{"formula": "cubic PdSe2", "case": "substitutional iodine on the selenium site, on 1 of 16 sublattice sites", "xc": "PBE", "DOS within ~0.4 eV of E_F [states/eV per atom]": 0.581}
{"formula": "CSi7", "sg": "Amm2", "xc": "PBE", "DOS within ~0.4 eV of E_F [states/eV per atom]": 0.098}
{"formula": "Nb2CO", "sg": "R-3m", "case": "neutral carbon vacancy, calculated in a cell of 28 atoms", "xc": "PBEsol", "DOS within ~0.4 eV of E_F [states/eV per atom]": 0.287}
{"formula": "LaRu2Si2", "sg": "I4/mmm", "xc": "PBE", "DOS within ~0.4 eV of E_F [states/eV per atom]": 0.496}
{"formula": "CoNiSi4", "sg": "R-3m", "case": "neutral Co-on-Si antisite (10-fold site), 24-atom cell", "xc": "LDA", "DOS within ~0.4 eV of E_F [states/eV per atom]": 0.367}
{"formula": "Co5Pd", "sg": "Cm", "case": "neutral antisite palladium on the cobalt sublattice (site 2 of 5), calculated in a cell of 36 atoms", "xc": "r2SCAN", "DOS within ~0.4 eV of E_F [states/eV per atom]": 0.795, "degree of spin polarisation around E_F [%]": -67.42, "net magnetic moment of the simulation cell (spin only) [μB]": 54, "maximum site-projected spin moment [μB]": 1.980}
{"formula": "Ba2LaCu3O7", "sg": "Pmmm", "case": "substitutional nitrogen on the oxygen site (site 2 of 4), 7.14% N doping", "xc": "RPBE", "DOS within ~0.4 eV of E_F [states/eV per atom]": 0.389}
{"formula": "MoSi2C3", "sg": "P3m1", "case": "neutral silicon vacancy (site 2 of 2), calculated in a cell of 24 atoms", "xc": "optB86b-vdW", "DOS within ~0.4 eV of E_F [states/eV per atom]": 0.314}
{"formula": "TiNbAl6", "sg": "Cmmm", "case": "neutral antisite niobium on the titanium sublattice, calculated in a cell of 48 atoms", "xc": "PBEsol", "DOS within ~0.4 eV of E_F [states/eV per atom]": 0.310}
{"formula": "Pd", "sg": "Fm-3m", "case": "neutral Pd interstitial, 27-atom cell", "xc": "PBEsol", "remark": "doubtful", "DOS within ~0.4 eV of E_F [states/eV per atom]": 1.482}
{"formula": "TaP2", "sg": "I4/mmm", "case": "neutral B interstitial, 27-atom cell", "xc": "WC", "DOS within ~0.4 eV of E_F [states/eV per atom]": 0.370}
{"formula": "CaPd2Ge2", "sg": "I4/mmm", "case": "at a (001) biaxial strain of -1.5%, indices referred to the ordered structure's axes", "xc": "PBE", "DOS within ~0.4 eV of E_F [states/eV per atom]": 0.535}